TaYO4(11-1) surface (P2_1/c, #14), terminated by O over O and O, from the bulk band edges by DFT-r2SCAN -> ionization energy 7.04 eV
MgSb2O4 (P42/mbc), interstitial Sb by r2SCAN with HSE06 band edges (remark: further charges may be stable) -> zero phonon line (hole capture at charge +2) 1.73 eV, relaxation energy (hole capture at charge +2) 0.88 eV, mean phonon energy (hole capture at charge +2) 59 meV, classical barrier to nonradiative capture (hole capture at charge +2) 0.20 eV, emission peak if radiative (hole capture at charge +2) 0.85 eV, emission width at 300 K (hole capture at charge +2) 0.60 eV
NbCuTe2 (P2_1/m, #11), neutral Te vacancy (V_Te), site 2e at 0.99 0.25 0.71, Te-rich by DFT-r2SCAN (remark: ends as Cu on Te's site beside a vacancy of Cu) -> unrelaxed formation energy 3.43 eV, change of net moment 0.0 μB
B1 BiY(110) surface, terminated by half a layer of BiY over BiY by r2SCAN+rVV10 -> tensile surface stress averaged over directions 0.7 N/m